Relaxed structures from a DFT study of the reaction AlCH3(g) → AlCH3* (adsorption of a growth species) on clean InN(11-20)

They can include metastable forms and reference structures, such as a clean host or a free molecule. Learned potentials proposed many of the starting structures, and made any amorphous part.

A slab (AlCH19In40N40), relaxed in r2SCAN+rVV10 with the first 32 atoms held:
101
Lattice="12.2549 0 0 0 11.4112 0 0 0 25" pbc="T T F"
H 4.277 2.294 6
H 10.405 2.294 6
H 1.85 5.147 6
H 7.978 5.147 6
H 4.277 8 6
H 10.405 8 6
H 1.85 10.852 6
H 7.978 10.852 6
H 1.5 2.487 6.607
H 7.627 2.487 6.607
H 4.628 5.34 6.607
H 10.755 5.34 6.607
H 1.5 8.193 6.607
H 7.627 8.193 6.607
H 4.628 11.046 6.607
H 10.755 11.046 6.607
In 1.021 0 7.436
In 7.149 0 7.436
N 1.021 2.165 7.436
N 7.149 2.165 7.436
In 5.106 2.853 7.436
In 11.234 2.853 7.436
N 5.106 5.018 7.436
N 11.234 5.018 7.436
In 1.021 5.706 7.436
In 7.149 5.706 7.436
N 1.021 7.87 7.436
N 7.149 7.87 7.436
In 5.106 8.558 7.436
In 11.234 8.558 7.436
N 5.106 10.723 7.436
N 11.234 10.723 7.436
In 4.053 0.032 9.195
In 10.184 0.036 9.195
N 4.105 2.198 9.226
N 10.239 2.2 9.23
In 2.067 2.892 9.196
In 8.199 2.89 9.194
N 2.013 5.056 9.239
N 8.143 5.051 9.227
In 10.182 5.748 9.191
In 4.054 5.756 9.184
N 4.126 7.914 9.242
N 10.236 7.908 9.226
In 2.077 8.59 9.199
In 8.195 8.599 9.195
N 2.012 10.756 9.23
N 8.143 10.761 9.228
In 1.001 0.04 10.978
In 7.13 0.048 10.974
N 1.037 2.212 10.967
N 7.173 2.215 10.964
In 5.122 2.865 10.975
In 11.241 2.896 10.981
N 5.095 5.037 10.956
N 11.19 5.063 10.974
In 0.981 5.754 10.98
In 7.134 5.762 10.963
N 1.031 7.917 10.963
N 7.174 7.921 10.962
In 5.13 8.626 11.02
In 11.238 8.603 10.981
N 5.08 10.793 10.97
N 11.206 10.773 10.969
In 4.032 5.797 12.649
In 10.192 0.039 12.789
N 4.082 2.188 12.771
N 10.209 2.201 12.767
In 2.051 2.881 12.782
In 8.17 2.859 12.799
N 2.032 5.045 12.768
N 8.123 5.024 12.763
In 10.163 5.749 12.785
N 4.098 7.926 12.759
N 10.187 7.909 12.755
In 2.068 8.593 12.776
In 8.144 8.634 12.802
N 2.03 10.759 12.76
N 8.161 10.79 12.759
In 4.077 11.397 12.822
In 6.912 0.098 14.339
In 0.842 0.169 14.336
In 5.259 2.986 14.339
In 11.407 3.019 14.336
In 0.809 5.871 14.335
In 7.022 5.973 14.296
In 11.404 8.727 14.315
N 7.144 2.17 14.546
N 11.165 5.057 14.541
N 1.054 7.91 14.536
N 7.124 7.988 14.526
N 11.195 10.768 14.548
N 1.062 2.215 14.558
N 5.05 5.093 14.578
N 5.041 10.68 14.568
In 5.038 8.578 14.743
Al 4.106 6.217 15.714
H 2.254 4.46 16.259
C 2.679 5.347 16.754
H 1.873 6.024 17.053
H 3.108 4.959 17.688

A slab (AlCH19In40N40), relaxed in r2SCAN+rVV10 with the first 32 atoms held:
101
Lattice="12.2549 0 0 0 11.4112 0 0 0 25" pbc="T T F"
H 4.277 2.294 6
H 10.405 2.294 6
H 1.85 5.147 6
H 7.978 5.147 6
H 4.277 8 6
H 10.405 8 6
H 1.85 10.852 6
H 7.978 10.852 6
H 1.5 2.487 6.607
H 7.627 2.487 6.607
H 4.628 5.34 6.607
H 10.755 5.34 6.607
H 1.5 8.193 6.607
H 7.627 8.193 6.607
H 4.628 11.046 6.607
H 10.755 11.046 6.607
In 1.021 0 7.436
In 7.149 0 7.436
N 1.021 2.165 7.436
N 7.149 2.165 7.436
In 5.106 2.853 7.436
In 11.234 2.853 7.436
N 5.106 5.018 7.436
N 11.234 5.018 7.436
In 1.021 5.706 7.436
In 7.149 5.706 7.436
N 1.021 7.87 7.436
N 7.149 7.87 7.436
In 5.106 8.558 7.436
In 11.234 8.558 7.436
N 5.106 10.723 7.436
N 11.234 10.723 7.436
In 4.053 0.04 9.195
In 10.191 0.032 9.195
N 4.112 2.203 9.231
N 10.239 2.196 9.226
In 2.068 2.891 9.198
In 8.205 2.89 9.188
N 2.013 5.053 9.234
N 8.146 5.054 9.225
In 4.047 5.743 9.193
In 10.194 5.754 9.196
N 4.111 7.906 9.231
N 10.248 7.915 9.236
In 2.066 8.597 9.201
In 8.206 8.593 9.189
N 2.018 10.76 9.23
N 8.142 10.755 9.232
N 11.224 5.05 10.95
In 7.105 5.746 10.945
N 11.23 10.771 10.948
In 1.02 0.043 10.99
In 7.123 0.05 10.967
N 1.06 2.213 10.975
N 7.161 2.217 10.957
In 5.111 2.896 10.982
In 11.262 2.887 10.971
N 5.058 5.068 10.985
In 1.01 5.749 10.993
N 1.082 7.914 10.986
N 7.121 7.914 10.958
In 5.076 8.619 10.991
In 11.29 8.604 11.002
N 5.074 10.782 10.981
N 10.217 2.177 12.735
In 8.213 2.891 12.748
N 8.18 5.059 12.708
N 10.235 7.905 12.712
In 8.249 8.6 12.655
N 8.163 10.749 12.75
In 4.065 0.034 12.811
In 10.226 0.006 12.779
N 4.086 2.201 12.778
In 2.043 2.892 12.815
N 2.007 5.062 12.807
In 4.027 5.757 12.795
In 10.22 5.762 12.755
N 4.08 7.919 12.818
N 2.052 10.754 12.774
In 1.971 8.602 12.877
In 0.802 0.118 14.34
In 7.005 0.226 14.307
In 5.27 3.046 14.326
In 11.415 2.983 14.325
In 7.005 5.783 14.281
In 5.311 8.722 14.339
In 0.767 5.921 14.367
N 7.191 2.266 14.527
N 11.147 5.016 14.528
N 11.173 10.743 14.531
N 1.06 2.168 14.556
N 5.08 5.106 14.558
N 7.3 7.888 14.576
N 0.859 7.962 14.557
N 5.14 10.754 14.552
In 11.067 8.62 14.693
Al 8.592 8.259 15.87
H 6.991 9.246 17.595
C 7.85 8.567 17.652
H 7.474 7.626 18.07
H 8.561 8.981 18.369

A slab (AlCH19In40N40), relaxed in r2SCAN+rVV10 with the first 32 atoms held:
101
Lattice="12.2549 0 0 0 11.4112 0 0 0 25" pbc="T T F"
H 4.277 2.294 6
H 10.405 2.294 6
H 1.85 5.147 6
H 7.978 5.147 6
H 4.277 8 6
H 10.405 8 6
H 1.85 10.852 6
H 7.978 10.852 6
H 1.5 2.487 6.607
H 7.627 2.487 6.607
H 4.628 5.34 6.607
H 10.755 5.34 6.607
H 1.5 8.193 6.607
H 7.627 8.193 6.607
H 4.628 11.046 6.607
H 10.755 11.046 6.607
In 1.021 0 7.436
In 7.149 0 7.436
N 1.021 2.165 7.436
N 7.149 2.165 7.436
In 5.106 2.853 7.436
In 11.234 2.853 7.436
N 5.106 5.018 7.436
N 11.234 5.018 7.436
In 1.021 5.706 7.436
In 7.149 5.706 7.436
N 1.021 7.87 7.436
N 7.149 7.87 7.436
In 5.106 8.558 7.436
In 11.234 8.558 7.436
N 5.106 10.723 7.436
N 11.234 10.723 7.436
In 4.06 0.038 9.197
In 10.178 0.037 9.188
N 4.115 2.201 9.234
N 10.236 2.202 9.225
In 2.08 2.89 9.193
In 8.189 2.902 9.195
N 2.016 5.053 9.232
N 8.134 5.062 9.236
In 4.061 5.744 9.201
In 10.176 5.74 9.19
N 4.11 7.907 9.229
N 10.241 7.902 9.232
In 2.074 8.598 9.195
In 8.192 8.591 9.195
N 2.015 10.761 9.231
N 8.143 10.755 9.226
N 7.16 2.198 10.949
In 11.278 2.894 10.945
N 7.153 7.919 10.948
In 1.017 0.043 10.982
In 7.12 0.034 10.971
N 1.069 2.215 10.985
In 5.118 2.897 10.993
N 5.045 5.062 10.986
N 11.26 5.062 10.96
In 1.051 5.766 10.991
In 7.093 5.752 11.001
N 1.053 7.929 10.981
In 5.107 8.602 10.99
In 11.259 8.609 10.967
N 5.068 10.771 10.975
N 11.221 10.775 10.957
In 10.17 0.039 12.748
N 10.203 2.207 12.709
N 8.147 5.053 12.711
In 10.132 5.748 12.659
N 10.218 7.897 12.75
N 8.165 10.737 12.736
In 4.085 0.04 12.814
N 4.122 2.21 12.807
In 2.102 2.904 12.794
In 8.164 2.911 12.754
N 2.046 5.066 12.819
N 4.074 7.902 12.774
In 2.062 8.592 12.811
In 8.156 8.566 12.779
N 2.042 10.759 12.778
In 4.155 5.749 12.877
In 6.967 0.132 14.325
In 0.859 0.193 14.326
In 11.382 2.928 14.28
In 0.814 5.868 14.339
In 5.324 8.678 14.34
In 11.375 8.785 14.307
In 5.361 3.07 14.367
N 7.237 2.166 14.529
N 7.208 7.893 14.531
N 11.193 10.825 14.528
N 1.051 2.253 14.558
N 11.077 5.034 14.583
N 5.268 5.111 14.556
N 0.985 7.899 14.551
N 5.068 10.728 14.556
In 7.316 5.771 14.694
Al 9.774 5.358 15.876
C 10.424 5.515 17.711
H 11.474 5.821 17.762
H 10.347 4.546 18.218
H 9.832 6.219 18.3

A slab (AlCH19In40N40), relaxed in r2SCAN+rVV10 with the first 32 atoms held:
101
Lattice="12.2549 0 0 0 11.4112 0 0 0 25" pbc="T T F"
H 4.277 2.294 6
H 10.405 2.294 6
H 1.85 5.147 6
H 7.978 5.147 6
H 4.277 8 6
H 10.405 8 6
H 1.85 10.852 6
H 7.978 10.852 6
H 1.5 2.487 6.607
H 7.627 2.487 6.607
H 4.628 5.34 6.607
H 10.755 5.34 6.607
H 1.5 8.193 6.607
H 7.627 8.193 6.607
H 4.628 11.046 6.607
H 10.755 11.046 6.607
In 1.021 0 7.436
In 7.149 0 7.436
N 1.021 2.165 7.436
N 7.149 2.165 7.436
In 5.106 2.853 7.436
In 11.234 2.853 7.436
N 5.106 5.018 7.436
N 11.234 5.018 7.436
In 1.021 5.706 7.436
In 7.149 5.706 7.436
N 1.021 7.87 7.436
N 7.149 7.87 7.436
In 5.106 8.558 7.436
In 11.234 8.558 7.436
N 5.106 10.723 7.436
N 11.234 10.723 7.436
In 4.055 0.039 9.192
In 10.184 0.037 9.196
N 4.109 2.199 9.225
N 10.238 2.202 9.231
In 2.071 2.892 9.192
In 8.199 2.908 9.188
N 2.015 5.054 9.228
N 8.135 5.071 9.244
In 4.058 5.741 9.194
In 10.183 5.741 9.2
N 4.112 7.905 9.229
N 10.248 7.907 9.24
In 2.072 8.597 9.193
In 8.204 8.587 9.193
N 8.146 10.749 9.224
N 2.016 10.758 9.229
N 7.169 2.216 10.949
In 1.006 0.045 10.975
In 7.131 0.057 10.959
N 1.043 2.213 10.962
In 5.125 2.903 10.967
In 11.254 2.907 10.974
N 5.084 5.065 10.956
N 11.217 5.075 10.975
In 7.132 5.735 11.033
In 1.016 5.75 10.983
N 1.061 7.919 10.975
N 7.177 7.912 10.978
In 5.132 8.604 10.964
In 11.266 8.598 10.988
N 5.087 10.766 10.96
N 11.215 10.765 10.965
N 4.076 2.184 12.731
In 8.216 8.632 12.724
N 8.18 10.784 12.732
In 4.066 0.034 12.774
In 10.211 0.054 12.781
N 10.227 2.211 12.762
In 2.061 2.908 12.772
In 8.189 2.888 12.762
N 8.145 5.045 12.792
N 2.073 5.067 12.756
In 4.133 5.726 12.808
In 10.171 5.73 12.792
N 4.13 7.892 12.765
N 10.228 7.902 12.79
In 2.089 8.59 12.787
N 2.04 10.75 12.758
In 0.853 0.195 14.322
In 6.987 0.162 14.322
In 5.244 2.983 14.321
In 11.415 3.044 14.335
In 0.863 5.875 14.319
In 5.281 8.739 14.315
In 11.464 8.745 14.333
N 1.068 2.233 14.542
N 7.177 2.21 14.528
N 5.134 5.03 14.526
N 5.072 10.777 14.544
N 11.209 10.783 14.544
N 11.205 5.088 14.557
N 1.099 7.914 14.553
N 7.237 8.069 14.56
In 7.174 5.486 14.727
Al 8.314 7.458 15.855
H 9.916 9.355 16.617
H 10.64 7.742 16.914
C 9.71 8.322 16.918
H 9.398 8.355 17.968

A slab (AlCH19In40N40), relaxed in r2SCAN+rVV10 with the first 32 atoms held:
101
Lattice="12.2549 0 0 0 11.4112 0 0 0 25" pbc="T T F"
H 4.277 2.294 6
H 10.405 2.294 6
H 1.85 5.147 6
H 7.978 5.147 6
H 4.277 8 6
H 10.405 8 6
H 1.85 10.852 6
H 7.978 10.852 6
H 1.5 2.487 6.607
H 7.627 2.487 6.607
H 4.628 5.34 6.607
H 10.755 5.34 6.607
H 1.5 8.193 6.607
H 7.627 8.193 6.607
H 4.628 11.046 6.607
H 10.755 11.046 6.607
In 1.021 0 7.436
In 7.149 0 7.436
N 1.021 2.165 7.436
N 7.149 2.165 7.436
In 5.106 2.853 7.436
In 11.234 2.853 7.436
N 5.106 5.018 7.436
N 11.234 5.018 7.436
In 1.021 5.706 7.436
In 7.149 5.706 7.436
N 1.021 7.87 7.436
N 7.149 7.87 7.436
In 5.106 8.558 7.436
In 11.234 8.558 7.436
N 5.106 10.723 7.436
N 11.234 10.723 7.436
In 4.055 0.037 9.187
In 10.177 0.035 9.191
N 4.112 2.201 9.225
N 10.235 2.197 9.226
In 2.074 2.895 9.19
In 8.198 2.889 9.192
N 2.024 5.056 9.226
N 8.145 5.053 9.223
In 10.187 5.743 9.194
In 4.062 5.758 9.198
N 10.229 7.905 9.225
In 2.092 8.596 9.186
In 8.185 8.588 9.217
N 8.138 10.749 9.231
N 2.014 10.759 9.227
N 4.141 7.92 9.262
N 1.048 7.911 10.942
N 5.081 10.772 10.948
In 7.126 0.031 10.977
In 0.991 0.053 10.965
N 1.043 2.219 10.958
N 7.167 2.2 10.956
In 5.122 2.909 10.967
In 11.25 2.893 10.971
N 5.077 5.079 10.978
N 11.22 5.059 10.959
In 1.011 5.745 10.974
In 7.126 5.745 10.961
N 7.173 7.914 11.029
In 11.26 8.608 10.958
N 11.201 10.774 10.964
In 5.121 8.614 11.059
In 4.046 0.044 12.741
N 4.071 2.209 12.728
N 8.195 5.025 12.704
N 10.25 7.906 12.733
N 2.016 10.754 12.741
In 10.187 0.023 12.791
N 10.224 2.183 12.755
In 2.052 2.902 12.778
In 8.196 2.864 12.765
N 2.045 5.064 12.767
In 4.074 5.77 12.808
In 10.211 5.751 12.773
N 4.093 7.935 12.842
In 2.043 8.593 12.752
In 8.212 8.581 12.823
N 8.155 10.729 12.771
In 6.906 0.15 14.295
In 0.835 0.167 14.322
In 5.277 2.988 14.3
In 11.414 3.023 14.325
In 7.033 5.773 14.297
In 0.846 5.885 14.336
In 11.413 8.718 14.333
N 1.06 2.207 14.54
N 7.185 2.189 14.522
N 5.113 5.041 14.536
N 11.199 5.064 14.54
N 1.078 7.928 14.549
N 5.013 10.784 14.486
N 11.189 10.759 14.555
N 7.607 7.743 14.701
In 4.777 8.709 14.753
Al 6.797 8.084 16.252
C 7.487 8.101 18.066
H 8.473 8.573 18.096
H 7.607 7.075 18.427
H 6.83 8.622 18.763
